Calculated properties

DFT (r2SCAN) predicts that Ge₃ZnS₄ (R3̄m) has a volume of 18.8 Å³ per atom.